First-principles data

| formula | case | theory | remark | overall reaction energy per atom removed [eV] |
|---|---|---|---|---|
| fluorinated rutile SnO2(110), with 9.3 F per nm² | reaction Sn* + 4 F* + TMEDA(g) → Sn vacancy + SnF4(TMEDA)(g) (TMEDA = tetramethylethylenediamine) at a top Sn atom (originally bonded to 5 O and 1 F), 1.29 nm² cell | r2SCAN+rVV10 | not checked against measurements; sensitive to the slab's thickness | 3.24 |